Computed values

The band of the bend of CH bonded to two C and Hf (the 3rd highest in wavenumber of 4 such; 6 modes per cell) at the reacting site after the step O-H* + Hf(MeCp)2Me(OMe) → O-Hf(MeCp)2Me* + MeOH on SiO2(101) (α-cristobalite, 4.9 single silanols/nm²) (supercell cross-section 1.6 nm²) was studied in PBEsol (remark: not checked against measurements; the product may have lower forms), where its infrared intensity (per cell, field normal to the surface) equals 25 km/mol.